Calculations on V2CaO5 (Pmmn) with DD-RSH-CAM (remark: doubtful) yield a calculated largest Eg near the Fermi energy of 5.142 eV.